Task: estimate the ωB97M-V//r²SCAN+rVV10 result for MoF6 adsorbed at the bare (001) face of monoclinic HfO2 (coverage 0.95 per nm², reacted: split into MoF4 (on Hf and O) and 2 × F (on Hf), 2 Mo-F bonds opened) (remark: not checked against measurements; the surface is metastable, as it has a lower form; other products may be lower).
Answer: ΔE_ads, reactive, from the gas phase (exothermic < 0) -5.86 eV

Q: What does RPBE-D3//r²SCAN+rVV10 give for RuO4/Ge(100)-(2×1)-Cl (one Cl bonded to each dimer atom) (coverage 0.78 per nm², reacted: 2 of its O on 1 Ge, 1 of its O on 2 Ge, inserted into a surface bond, and in the surface 2 Ge-Ge bonds opened) (remark: not checked against measurements; other products may be lower)?
A: The ΔE_ads, reactive, from the gas phase (exothermic < 0) is -0.94 eV.